1. indium gallium phosphide (In₂GaP₃) [P3m1]: GFN1-xTB (tight binding) volume per atom 24.9 Å3/atom